DFT results

According to r²SCAN, Bi substituting for Y in C-type yttrium oxide (charge -2, on the Y site with 6 O at 2.25 to 2.33 Å, atom: Bi with 4 O at 2.25 to 2.71 Å, part of the defect) has a Bader charge of Bi (ground state) of 0.72 e.

According to r²SCAN, (100) cleavage with Bi replacing Mo atoms at the fracture plane in Mo (molybdenum) in Im-3m (1 Bi per 4 primitive in-plane unit cells (planar density 2.52 × 10¹⁴ cm⁻²), electrically neutral cell, fracture plane between layers 1.58 Å apart, Bi inside the crystal before fracture) (remark: r2SCAN probably overstates the clean faces' magnetism) has a Bader charge of Bi of -0.37 e, a shortest Bi-Mo distance of 2.823 Å and an expansion normal to the sheet of 0.12 Å.

At the r²SCAN level, Bi-for-Ta substitution in amorphous TaC (site average) (remark: a learned potential made the glass) shows a Bader charge of Bi of 0.53 e, a Bader volume of Bi of 20.1 Å³, a magnetic moment of Bi of 0 μB and a distance from Bi to its nearest atom of 2.47 Å.